Q: What does rev-vdW-DF2 give for Ni(CH2CHCH2)Cp adsorbed on Al/Ni-terminated NiAl(110) precovered with 5.3 CH3 per nm² (0.94 nm² cell)?
A: The q_ads (Bader) is -0.04 e, the ΔWF on adsorption is -0.28 eV and the largest harmonic frequency of the adsorbed species is 3153 cm⁻¹.

Q: What does r2SCAN+rVV10 give for RuCp2 adsorbed on bare tetragonal SrTiO3(001), TiO2-ended (molecularly adsorbed at 0.83 per nm²) (remark: the real surface's reconstruction is left out)?
A: The adsorbate net charge from Bader analysis is 0.02 e and the adsorbate-induced shift of the vacuum level is -0.33 eV.

Task: estimate the rev-vdW-DF2 result for atomic I adsorbed on Co/Si-terminated CoSi(100) precovered with 1.9 (Cp) per nm² (surface cell area 1.56 nm²).
Answer: q_ads (Bader) -0.36 e, ΔWF on adsorption 0.21 eV and largest harmonic frequency of the adsorbed species 111 cm⁻¹

Task: estimate the r2SCAN+rVV10 result for Me3SiH/bare Ni(111) (molecularly adsorbed at 1.20 per nm²) (remark: at best metastable, as a reacted form is lower in r2SCAN+rVV10).
Answer: adsorbate net charge from Bader analysis -0.04 e, adsorbate-induced work-function shift, Δφ -0.25 eV and adsorbate magnetic moment, Hirshfeld spin analysis, magnitude 0.00 μ_B